rev-vdW-DF2 gives atomic S adsorbed on bare cubic TaN(100), distorted (coverage 0.65 per nm²) (remark: the thin slab distorts; the surface is metastable, as it has a lower form) a shortest bond length between an S atom of the adsorbate and an Ta atom of the surface of 2.18 Å.